DFT results

Q: What does RPBE//r2SCAN+rVV10 give for the reaction O-GeCl3* + Sb(SiMe3)3 → O-GeCl2(Sb(SiMe3)2)* + SiMe3Cl (ligand swap with a co-reactant; following O-H* + GeCl4 → O-GeCl3* + HCl; the grafted Ge is bonded to one O of the surface) on SiO2(101) surface (α-cristobalite) bearing 4.9 OH/nm² as single silanols (cell cross-section 1.63 nm² parallel to the surface) (remark: not checked against measurements; that state lies past the path's highest saddle)?
A: The binding energy before reaction (negative if bound) is 0.64 eV.

Task: estimate the RPBE//r2SCAN+rVV10 result for the reaction O-H* + Zr(NMe2)4 → O-Zr(NMe2)3* + HNMe2 (first ligand exchange) on OH- and H-passivated Si(100)-2×1 with one of each per dimer, lined up on opposite sides of the dimer row (calculated in a cell of 1.18 square nanometers) (remark: not checked against measurements).
Answer: initial-state adsorption energy ΔE_ads (negative if energetically favourable) 0.57 eV